First-principles data

Task: estimate the G0W0@ωB97X-D3(BJ)//ωB97X-D3(BJ) result for gaseous NiCl2(OH2) (name: aquadichloronickel) (remark: not checked against measurements).
Answer: binding energy of occupied level 25 (counted from the highest, with levels of like energy grouped) 24.1 eV, binding energy of occupied level 26 (counted from the highest, with levels of like energy grouped) 24.4 eV and binding energy of occupied level 27 (counted from the highest, with levels of like energy grouped) 34.7 eV

Task: estimate the G0W0@ωB97X-D3(BJ)//ωB97X-D3(BJ) result for gaseous tfac (name: the neutral radical of the trifluoroacetylacetonato ligand) (remark: not checked against measurements).
Answer: binding energy of occupied level 25 (counted from the highest, with levels of like energy grouped) 23.9 eV, binding energy of occupied level 26 (counted from the highest, with levels of like energy grouped) 24.9 eV, binding energy of occupied level 27 (counted from the highest, with levels of like energy grouped) 26.0 eV, binding energy of occupied level 28 (counted from the highest, with levels of like energy grouped) 32.8 eV, binding energy of occupied level 29 (counted from the highest, with levels of like energy grouped) 33.5 eV and binding energy of occupied level 30 (counted from the highest, with levels of like energy grouped) 38.7 eV

Q: What does G0W0@ωB97X-D3(BJ)//ωB97X-D3(BJ) give for gaseous tBu-amd (name: the neutral radical of the N,N'-di-tert-butylacetamidinato ligand) (remark: not checked against measurements)?
A: The binding energy of occupied level 25 (counted from the highest, with levels of like energy grouped) is 22.1 eV, the binding energy of occupied level 26 (counted from the highest, with levels of like energy grouped) is 22.7 eV, the binding energy of occupied level 27 (counted from the highest, with levels of like energy grouped) is 23.1 eV, the binding energy of occupied level 28 (counted from the highest, with levels of like energy grouped) is 23.9 eV, the binding energy of occupied level 29 (counted from the highest, with levels of like energy grouped) is 25.2 eV and the binding energy of occupied level 30 (counted from the highest, with levels of like energy grouped) is 26.8 eV.